Calculated properties

Sr2RhGa [R3m, no. 160] by MGGAC (remark: doubtful) -> mean carrier speed at the Fermi energy 4.071 10⁵ m/s
NiAgF2 [R-3m, no. 166] by PBEsol -> mean carrier speed at the Fermi energy 2.668 10⁵ m/s, maximum local spin moment 1.605 Bohr magnetons
MnFeS2 [P-4m2] by TM (remark: doubtful) -> mean carrier speed at the Fermi energy 1.104 10⁵ m/s, spin polarization near the Fermi level 49.65 %, maximum local spin moment 3.281 Bohr magnetons
BaPt3 [R-3m, no. 166] by HSE06 (remark: doubtful) -> mean carrier speed at the Fermi energy 7.038 10⁵ m/s
MgYPt2 [P4/mmm, no. 123] by rVV10 (remark: doubtful) -> mean carrier speed at the Fermi energy 6.916 10⁵ m/s
Ti2WAl [Fm-3m, no. 225] by PBEsol -> mean carrier speed at the Fermi energy 3.178 10⁵ m/s
WMn2Si [Fm-3m, no. 225] by WC -> mean carrier speed at the Fermi energy 2.225 10⁵ m/s
Y2AuZn [Fm-3m] by PBEsol (remark: doubtful) -> mean carrier speed at the Fermi energy 4.136 10⁵ m/s
MgSc2Co [P4/mmm, no. 123] by r2SCAN (remark: doubtful) -> mean carrier speed at the Fermi energy 4.592 10⁵ m/s
La2IrAg [R-3m] by r2SCAN -> mean carrier speed at the Fermi energy 4.001 10⁵ m/s
CdBiSb [P3m1, no. 156] by OFR2 (remark: doubtful) -> mean carrier speed at the Fermi energy 7.784 10⁵ m/s
InCrO2 [R-3m, no. 166] by LDA -> mean carrier speed at the Fermi energy 2.234 10⁵ m/s, spin polarization near the Fermi level 63.22 %, maximum local spin moment 2.974 Bohr magnetons
Sc2PdAu [P4/mmm, no. 123] by r2SCAN -> mean carrier speed at the Fermi energy 5.855 10⁵ m/s
SrCaNiZn [R3m, no. 160] by r2SCAN+rVV10 (remark: doubtful) -> mean carrier speed at the Fermi energy 4.280 10⁵ m/s
AuCu3-type UAl3 by r2SCAN (remark: not the ground state; doubtful) -> mean carrier speed at the Fermi energy 3.945 10⁵ m/s
Nb2RhCo [P4/mmm, no. 123] by r2SCAN (remark: doubtful) -> mean carrier speed at the Fermi energy 4.038 10⁵ m/s
MgSc2Zn [P4/mmm, no. 123] by PBEsol (remark: doubtful) -> mean carrier speed at the Fermi energy 2.126 10⁵ m/s
Sc2RuNi [P4/mmm, no. 123] by HSE06 (remark: doubtful) -> mean carrier speed at the Fermi energy 5.585 10⁵ m/s
SrLa2Ag [P4mm, no. 99] by r2SCAN+D3(BJ)-ATM+SOC (remark: doubtful) -> mean carrier speed at the Fermi energy 2.479 10⁵ m/s
Mg3Ga [P-6m2] by r2SCAN (remark: doubtful) -> mean carrier speed at the Fermi energy 9.740 10⁵ m/s
ScZrRuIr [F-43m] by r2SCAN (remark: doubtful) -> mean carrier speed at the Fermi energy 3.730 10⁵ m/s
BaSr2Zn [P4mm] by r2SCAN+SOC (remark: doubtful) -> mean carrier speed at the Fermi energy 2.928 10⁵ m/s
Co3Ni [Pm-3m, no. 221] by rev-vdW-DF2 (remark: doubtful) -> mean carrier speed at the Fermi energy 2.885 10⁵ m/s
Ba2PtGa [R3m] by r2SCAN (remark: doubtful) -> mean carrier speed at the Fermi energy 2.367 10⁵ m/s
HfPo [P63/mmc, no. 194] by TASK (remark: doubtful) -> mean carrier speed at the Fermi energy 4.181 10⁵ m/s
VPd [P4/nmm] by PBEsol (remark: doubtful) -> mean carrier speed at the Fermi energy 2.905 10⁵ m/s
TiNbMnRu [P4mm, no. 99] by r2SCAN+rVV10 (remark: doubtful) -> mean carrier speed at the Fermi energy 4.530 10⁵ m/s
Ta2MoFe [Fm-3m, no. 225] by LDA (remark: doubtful) -> mean carrier speed at the Fermi energy 2.990 10⁵ m/s
ZnAl3 [P4/mmm, no. 123] by WC (remark: doubtful) -> mean carrier speed at the Fermi energy 10.42 10⁵ m/s
CdSb2 [P-3m1, no. 164] by OFR2 (remark: doubtful) -> mean carrier speed at the Fermi energy 8.039 10⁵ m/s
BaSrMgPd [R3m, no. 160] by r2SCAN+SOC (remark: doubtful) -> mean carrier speed at the Fermi energy 3.442 10⁵ m/s
ScPo [P63/mmc, no. 194] by r2SCAN+D3(BJ) (remark: doubtful) -> mean carrier speed at the Fermi energy 2.911 10⁵ m/s